DFT results

formula	symmetry	method	result
ZrTa₂B₆	#191	DFT (r2SCAN)	bulk modulus 291 GPa
Sc₂MgN (101̄0) surface	#194	DFT (r2SCAN)	γ_surf 1.20 J/m²
AgNb₃O₈	#14	DFT (r2SCAN)	total magnetic moment per atom 0.00 μB per atom
dimorphite (As₄S₃)	-	an optimally tuned hybrid (PBE-based, with a spin-orbit correction)	theoretical smallest vertical gap minus fundamental gap at the optimally tuned hybrid level 0.07 eV